compound, case, functional, remark, core-level C 1s binding-energy shift (relative to C bonded to 3 H and C in gaseous SiMe3(OEt)) [eV]
"surface of dried amorphous SiO2, with exposed Si atoms under strain and 1.4 free OH per square nanometre", "C atom (bonded to 3 H and C) of intact adsorbed SiMe3(OEt), adsorbed at an areal density of 0.69/nm²", PBEsol ΔSCF on r2SCAN+rVV10 geometries, "not checked against measurements; one small patch, and a learned potential made the glass; the surface is metastable, as it has a lower form", 0.45